Calculated properties

[r2SCAN+rVV10] amorphous Al₂O₃ with 7.2×10¹⁴ OH/cm², reaction Mo(CO)6 → Mo(CO)5* + CO at a full inhibitor layer of HCOOH (bound by HCOOH + OH* → CHO2* + H2O; 4.5 per nm²), less one molecule per cell,, 1.11 nm² cell (remark: not checked against measurements; one patch of a glass that a learned potential made; the slab has a lower form): TS energy relative to separated reactants = 0.82 eV, energy barrier with respect to the adsorbed state = 1.50 eV, ΔE, separated reactants → adsorbed products = 0.69 eV, reaction energy including product desorption, relative to the separated reactants = 0.86 eV
[rev-vdW-DF2//r2SCAN+rVV10] NH₂/NH-terminated amorphous Si₃N₄ (4.3 NH₂/nm², 4.3 NH/nm²), reaction [C5H7O2]* + Mo(MeCp)(CO)2(NO) → [C5H7O2]Mo(MeCp)(CO)(NO)* + CO (Mo(MeCp)(CO)2(NO) = dicarbonyl(methylcyclopentadienyl)(nitrosyl)molybdenum) at a full inhibitor layer of acetylacetone (enol) (bound by Hacac + NH2* → C5H7O2* + NH3; 3.4 per nm²), less one molecule per cell,, 1.16 nm² cell (remark: not checked against measurements; an unconfirmed saddle; its edge-sharing tetrahedra may be unusually reactive; one patch of a glass that a learned potential made; the slab has a lower form): TS energy relative to separated reactants = 0.95 eV, energy barrier with respect to the adsorbed state = 1.68 eV
[r2SCAN+rVV10] bare (100) face of TiN, reaction Ru(PhEt)(Et-chd) → Ru(PhEt)* + Et-chd* (Ru(PhEt)(Et-chd) = (1-ethyl-1,4-cyclohexadiene)(ethylbenzene)ruthenium) at a full inhibitor layer of ethanol (bound by EtOH → C2H5O* + ½ H2; 6.7 per nm²), 1.78 nm² cell (remark: not checked against measurements; a surface atom is drawn up, over an unknown barrier; from a constrained structure, not a true saddle): TS energy relative to separated reactants = 5.71 eV, change in transition-state energy due to the inhibitor (inhibited − uninhibited, most favorable site on each) = 5.60 eV
[r2SCAN+rVV10] clean Ru(0001) surface, reaction [C4H9S]* + SiH3(NiPr2) → NiPr2* + [C4H9S]SiH3 (SiH3(NiPr2) = (diisopropylamino)silane) at a full inhibitor layer of butanethiol (bound by BuSH → C4H9S* + ½ H2; 5.7 per nm²), less one molecule per cell,, 1.57 nm² cell (remark: not checked against measurements; from a constrained structure, not a true saddle): TS energy relative to separated reactants = 3.00 eV, energy barrier with respect to the adsorbed state = 3.54 eV
[r2SCAN+rVV10] amorphous SiO2 with 4.1 OH per nm², reaction O-H* + RuCpEt(CO)2 → O-Ru(C5H5)(CO)2* + C2H6 (RuCpEt(CO)2 = dicarbonyl(cyclopentadienyl)(ethyl)ruthenium) at a full inhibitor layer of (dimethylamino)trimethylsilane (bound by SiMe3(NMe2) + H* → SiC3H9* + C2H7N; 2.8 per nm²), less one molecule per cell,, 1.45 nm² cell (remark: not checked against measurements; a spectator ligand has slipped on or left its metal; one patch of a glass that a learned potential made; the slab has a lower form): TS energy relative to separated reactants = 2.02 eV, energy barrier with respect to the adsorbed state = 2.73 eV, change in transition-state energy due to the inhibitor (inhibited − uninhibited, most favorable site on each) = 1.91 eV
[rev-vdW-DF2//r2SCAN+rVV10] clean Co(0001) surface, reaction Ru(EtCp)2 → C14H17Ru* + H* (by C-H scission; Ru(EtCp)2 = bis(ethylcyclopentadienyl)ruthenium) at a full inhibitor layer of acetylacetone (enol) (bound by Hacac → C5H7O2* + ½ H2; 2.7 per nm²), 1.47 nm² cell (remark: not checked against measurements; the inhibitors move aside, over an unknown barrier): TS energy relative to separated reactants = 1.98 eV, energy barrier with respect to the adsorbed state = 2.64 eV, change in transition-state energy due to the inhibitor (inhibited − uninhibited, most favorable site on each) = 2.36 eV, ΔE, separated reactants → adsorbed products = 0.79 eV
[rev-vdW-DF2//r2SCAN+rVV10] fluorinated (1̄11)-oriented slab of monoclinic HfO₂ with 18.3 × 10¹⁴ fluorine atoms per cm², ligand transfer F* + BCl3 → Cl* + BFCl2, which hands Cl to a top Hf atom (originally bonded to 5 F and 3 O; already with 2 Cl in place of as many F; already 2.8 Å from its original site), 1.31 nm² cell (remark: r2SCAN+rVV10 missed its lab check on barriers; a higher saddle may lie on the way; other bonds change too; the saddle covers only a later part of the step; the starting surface has a lower form; the surface is metastable, as it has a lower form): TS energy relative to separated reactants = -0.32 eV
[optB88-vdW//r2SCAN+rVV10] bare W(110), reaction MoCp2H2 → MoH(C5H5)2* + H* (MoCp2H2 = bis(cyclopentadienyl)dihydridomolybdenum) at a full inhibitor layer of acetylacetone (enol) (bound by Hacac → C5H7O2* + ½ H2; 2.7 per nm²), less one molecule per cell,, 1.48 nm² cell (remark: not checked against measurements; an unconfirmed saddle): TS energy relative to separated reactants = -2.26 eV, change in transition-state energy due to the inhibitor (inhibited − uninhibited, most favorable site on each) = 2.01 eV
[optB88-vdW//r2SCAN+rVV10] clean Mo(110) surface, reaction Ru(EtCp)2 → Ru(EtCp)* + EtCp* (Ru(EtCp)2 = bis(ethylcyclopentadienyl)ruthenium) at a full inhibitor layer of butanethiol (bound by BuSH → C4H9S* + ½ H2; 5.9 per nm²), 1.54 nm² cell (remark: not checked against measurements; from a constrained structure, not a true saddle; the inhibitors move aside, over an unknown barrier): TS energy relative to separated reactants = 8.04 eV, energy barrier with respect to the adsorbed state = 8.70 eV, change in transition-state energy due to the inhibitor (inhibited − uninhibited, most favorable site on each) = 10.22 eV
[optB88-vdW//r2SCAN+rVV10] amorphous TiO₂ with 4.1×10¹⁴ OH/cm², reaction O-H* + Hf(NMe2)4 → O-Hf(NMe2)3* + HNMe2 (Hf(NMe2)4 = tetrakis(dimethylamido)hafnium) at a full inhibitor layer of acetylacetone (enol) (bound by Hacac + OH* → C5H7O2* + H2O; 2.0 per nm²), 1.46 nm² cell (remark: not checked against measurements; one patch of a glass that a learned potential made): TS energy relative to separated reactants = -0.71 eV, energy barrier with respect to the adsorbed state = 0.61 eV, change in transition-state energy due to the inhibitor (inhibited − uninhibited, most favorable site on each) = 1.47 eV, ΔE, separated reactants → adsorbed products = -2.16 eV, reaction energy including product desorption, relative to the separated reactants = -1.61 eV
[PBE0-D3(BJ) on r2SCAN+rVV10 geometries] OH-containing amorphous SiO₂ (OH/Si molar ratio 1/6, cell composition Si₃₆O₇₅H₆), reaction Si-O + HF → Si-F + H-O of one molecule with one Si-O bond, at one 1.61 Å bond picked as typical, with the attacked Si bonded to 4 O, and the leaving O to 2 Si at an angle of 156° to the bond (remark: barely checked against measurements; the glass is a bond-switching model; probably about 0.2 eV too low, to judge by coupled cluster on molecules; the attacked bond doesn't fully break): E(TS) − E(free molecule) − E(empty glass) = 1.20 eV, activation energy relative to the molecule's lowest-energy state next to the bond = 1.26 eV
[optB88-vdW//r2SCAN+rVV10] clean Cu(111) surface, reaction Hf(OtBu)4 → C16H35HfO4* + H* (by C-H scission; Hf(OtBu)4 = tetrakis(tert-butoxo)hafnium) at a full inhibitor layer of butylphosphonic acid (bound by BuPO3H2 → PC4H10O3* + ½ H2; 5.4 per nm²), less one molecule per cell,, 1.48 nm² cell (remark: not checked against measurements; a surface atom is drawn up, over an unknown barrier; from a constrained structure, not a true saddle; the inhibitors move aside, over an unknown barrier; the reference layer relaxed to a lower form): TS energy relative to separated reactants = 2.13 eV, energy barrier with respect to the adsorbed state = 3.24 eV, change in transition-state energy due to the inhibitor (inhibited − uninhibited, most favorable site on each) = 1.98 eV
[HSE06-D3(BJ)//r2SCAN+rVV10] amorphous Ta₂O₅ with 4.7×10¹⁴ OH/cm², reaction MoCl5 → MoCl4* + Cl* at a full inhibitor layer of acetic acid (bound by AcOH + OH* → C2H3O2* + H2O; 3.9 per nm²), less one molecule per cell,, 1.27 nm² cell (remark: not checked against measurements; one patch of a glass that a learned potential made; the slab has a lower form): TS energy relative to separated reactants = -0.95 eV, energy barrier with respect to the adsorbed state = 0.86 eV